SrHfZr2N4 [R3m], neutral Hf vacancy, 32-atom cell | DFT (PBEsol) | density of states within about 0.4 eV of the Fermi level 0.184 states/eV per atom
monoclinic GaIr4Y4 [C2/m, monoclinic], neutral vacant Ir site (Va_Ir) (10-fold site), 27-atom simulation cell | DFT-LDA | density of states within about 0.4 eV of the Fermi level 0.601 states/eV per atom
orthorhombic Al8CuWTi2 [Amm2, orthorhombic], Al-site Ge (Ge_Al) (next to 6 Al, 2 Cu, 2 Ti and 2 W), 1/24 substitution | DFT (r2SCAN) | density of states within about 0.4 eV of the Fermi level 0.415 states/eV per atom
RuPdSi4 [R-3m] | DFT (r2SCAN) | density of states within about 0.4 eV of the Fermi level 0.354 states/eV per atom
orthorhombic Cu2GeSe3 [Imm2], Bi substituting for Cu, 1 in 10 | r²SCAN+D3(BJ)+SOC (remark: doubtful: the average over energy may be far from the value at the Fermi level itself, and can even change the other way) | density of states within about 0.4 eV of the Fermi level 0.222 states/eV per atom
La6In2O [Fm-3m] | DFT (r2SCAN) | density of states within about 0.4 eV of the Fermi level 0.994 states/eV per atom
trigonal PdHfTe4 [P-3m1, trigonal] | DFT-LDA (remark: doubtful) | density of states within about 0.4 eV of the Fermi level 0.431 states/eV per atom
Sr2Pd4ZnP3 [C222], Li substituting for Pd (site 1 of 3), 1 in 12 | DFT (r2SCAN) | density of states within about 0.4 eV of the Fermi level 0.417 states/eV per atom
Ce3CoAlS7 [P63], neutral F interstitial, 24-atom cell | optB88-vdW | density of states within about 0.4 eV of the Fermi level 1.580 states/eV per atom | spin polarisation near the Fermi level 71.12 % | net spin moment of the cell 6.999 μB | largest spin moment on one atom 1.269 μB
tetragonal AgSc2Si2 [P4/mbm, tetragonal], Sc-site Zr (Zr_Sc), 1/12 substitution | DFT (r2SCAN) | density of states within about 0.4 eV of the Fermi level 0.423 states/eV per atom
cubic ZnSr4 [Pm-3m, cubic], Zn-site Al (Al_Zn), 1/8 substitution | hybrid DFT (HSE06) | density of states within about 0.4 eV of the Fermi level 1.119 states/eV per atom
rhombohedral In4Pd3Pt [R3, rhombohedral], Pd-site Cu (Cu_Pd), 1/12 substitution | HSE12s (remark: doubtful) | density of states within about 0.4 eV of the Fermi level 0.172 states/eV per atom
tetragonal PtRh [P4/nmm, tetragonal] | r²SCAN+SOC | density of states within about 0.4 eV of the Fermi level 1.398 states/eV per atom
CoNi3Cu2Al6 [Amm2], neutral Al-on-Ni antisite (site 1 of 3), 24-atom cell | DFT (PBEsol) | density of states within about 0.4 eV of the Fermi level 0.320 states/eV per atom | spin polarisation near the Fermi level -0.69 % | net spin moment of the cell 0.106 μB | largest spin moment on one atom 0.058 μB
tetragonal NiIrCaP2 [I-4m2, tetragonal], P-site Te (Te_P), 1/10 substitution | DFT (PBEsol) | density of states within about 0.4 eV of the Fermi level 0.494 states/eV per atom
tetragonal GaCuTa4 [I422, tetragonal], neutral vacant Cu site (Va_Cu), 24-atom simulation cell | DFT (r2SCAN) | density of states within about 0.4 eV of the Fermi level 0.736 states/eV per atom
monoclinic Rb3As2 [C2/c, monoclinic] | DFT (r2SCAN) | density of states within about 0.4 eV of the Fermi level 0.851 states/eV per atom
HfNbSn2S8, neutral Sn vacancy (site 2 of 2) in a sheet, 36-atom cell | r²SCAN+D3(BJ)-ATM | density of states within about 0.4 eV of the Fermi level 0.262 states/eV per atom
hexagonal Zn2Cu7 [P-62m, hexagonal], neutral antisite Zn on the Cu sublattice (Zn_Cu) (13-fold site), 27-atom simulation cell | optPBE-vdW | density of states within about 0.4 eV of the Fermi level 0.287 states/eV per atom
tetragonal InNi4Ca2Si3 [P-4m2, tetragonal], neutral vacant Ca site (Va_Ca), 30-atom simulation cell | DFT (PBEsol) | density of states within about 0.4 eV of the Fermi level 0.591 states/eV per atom
orthorhombic MoTiW2Te8 [Pmm2, orthorhombic], neutral antisite Te on the W sublattice (Te_W) (site 1 of 2), 24-atom simulation cell | DFT (r2SCAN) | density of states within about 0.4 eV of the Fermi level 0.535 states/eV per atom
VW3 [Immm] | DFT (PBEsol) (remark: doubtful: the average over energy may be far from the value at the Fermi level itself, and can even change the other way) | density of states within about 0.4 eV of the Fermi level 0.455 states/eV per atom
Sc4NiIn3 [P4/mmm], Pb substituting for In (site 1 of 2), 1 in 12 | DFT (PBEsol) | density of states within about 0.4 eV of the Fermi level 0.713 states/eV per atom | spin polarisation near the Fermi level 7.92 % | largest spin moment on one atom 0.357 μB
tetragonal Nb3Si2 [P4/mbm, tetragonal], Nb-site Ta (Ta_Nb) (6-fold site), 1/18 substitution | DFT (PBEsol) | density of states within about 0.4 eV of the Fermi level 0.593 states/eV per atom